Computed values

Mg9CdZn10O20 in Pm, (001) surface by band alignment in G0W0 (on r2SCAN's bands) → ionisation energy by G0W0 8.11 eV, electron affinity by G0W0 at the most stable face 3.93 eV
(001) MoO7SnTi surface in P21/c, #14 by band alignment in G0W0 (on r2SCAN's bands) → ionisation energy by G0W0 9.40 eV, electron affinity by G0W0 at the most stable face 6.23 eV
(001) Cd4F7NO3 surface in C2/m, #12 by band alignment in G0W0 (on r2SCAN's bands) → ionisation energy by G0W0 10.25 eV, electron affinity by G0W0 5.93 eV
(001) Cd4ClHHg3O7 surface in C2/m, #12 by band alignment in G0W0 (on r2SCAN's bands) (remark: the crystal distorts in a learned potential) → ionisation energy by G0W0 9.12 eV, electron affinity by G0W0 at the most stable face 6.68 eV
(001) AlLiP2S6 surface in C2, #5 by band alignment in G0W0 (on r2SCAN's bands) → ionisation energy by G0W0 7.74 eV, electron affinity by G0W0 at the most stable face 3.43 eV
(010) GaLiMgO3 surface in Cmc21, #36, atoms: as cut by band alignment in G0W0 (on r2SCAN's bands) → ionisation energy by G0W0 7.50 eV, electron affinity by G0W0 1.75 eV
Li6Nb5WOF35 in P1, (001) surface by band alignment in G0W0 (on r2SCAN's bands) → ionisation energy by G0W0 10.49 eV, electron affinity by G0W0 at the most stable face 5.33 eV
(010) HgF2·H2O surface in Pcca, #54 by band alignment in G0W0 (on r2SCAN's bands) → ionisation energy by G0W0 10.56 eV, electron affinity by G0W0 at the most stable face 6.77 eV
Ga2AlF7 in Cmcm, (010) surface by band alignment in G0W0 (on r2SCAN's bands) → ionisation energy by G0W0 8.19 eV, electron affinity by G0W0 1.26 eV
(11-20) 6H-carborundum surface in P63mc, #186 by band alignment in G0W0 (on r2SCAN's bands) → ionisation energy by G0W0 7.04 eV, electron affinity by G0W0 at the most stable face 3.78 eV; vs experimental value: SiC (6H, P63mc): electron affinity = 3.3 eV; SiC (cubic, F-43m): ionisation energy = 7 eV (photoemission threshold)
(010) ordered InAs0.75P0.25 surface in Pmm2, #25 by band alignment in G0W0 (on r2SCAN's bands) → ionisation energy by G0W0 5.61 eV, electron affinity by G0W0 at the most stable face 5.05 eV
(10-11) Al3B4O12Tl surface in R32, #155 by band alignment in G0W0 (on r2SCAN's bands) → ionisation energy by G0W0 9.71 eV, electron affinity by G0W0 at the most stable face 5.41 eV
(100) CaO5Si2 surface in P21/c, #14, atoms: as cut by band alignment in G0W0 (on r2SCAN's bands) → ionisation energy by G0W0 4.46 eV, electron affinity by G0W0 -3.88 eV
(100) Nb3O9Rb surface in C2/m, #12 by G0W0 from r2SCAN, with the vacuum from r2SCAN → ionisation energy by G0W0 5.80 eV, electron affinity by G0W0 1.68 eV
(010) AlGaO3 surface in Pna21, #33 by band alignment in G0W0 (on r2SCAN's bands) → ionisation energy by G0W0 9.94 eV, electron affinity by G0W0 at the most stable face 3.42 eV
LiGaTe2 in Pna21, (010) surface, against: water by G0W0 from r2SCAN, with the vacuum from r2SCAN → ionisation energy by G0W0 6.55 eV, electron affinity by G0W0 3.66 eV
(001) AlO14P4V surface in P21, #4 by band alignment in G0W0 (on r2SCAN's bands) (remark: a learned potential puts a cut that couldn't be used 0.16 J/m² lower) → ionisation energy by G0W0 10.65 eV, electron affinity by G0W0 at the most stable face 7.36 eV
(010) F2O4SnTe surface in Pbcn, #60 by band alignment in G0W0 (on r2SCAN's bands) → ionisation energy by G0W0 11.09 eV, electron affinity by G0W0 at the most stable face 6.73 eV
(100) Hf5O9S surface in P21/c, #14 by G0W0 from r2SCAN, with the vacuum from r2SCAN → ionisation energy by G0W0 7.94 eV, electron affinity by G0W0 4.33 eV
(010) AlAs2Cs2Li surface in Cmce, #64 by band alignment in G0W0 (on r2SCAN's bands) → ionisation energy by G0W0 2.24 eV, electron affinity by G0W0 at the most stable face -0.15 eV
(100) BiO4Sc surface in I41md, #109 by band alignment in G0W0 (on r2SCAN's bands) → ionisation energy by G0W0 8.74 eV, electron affinity by G0W0 at the most stable face 7.20 eV
(0001) Ba2Cs2O4Sr surface in P3m1, #156 by band alignment in G0W0 (on r2SCAN's bands) → ionisation energy by G0W0 2.64 eV, electron affinity by G0W0 at the most stable face -0.31 eV
Cs2GaAlTe4 in C2/c, (001) surface by band alignment in G0W0 (on r2SCAN's bands) → ionisation energy by G0W0 5.47 eV, electron affinity by G0W0 at the most stable face 2.38 eV
bismuth orthotantalate (BiTaO4) in Pnna, #52, (010) facet by G0W0 from r2SCAN, with the vacuum from r2SCAN → ionisation energy by G0W0 6.14 eV, electron affinity by G0W0 1.52 eV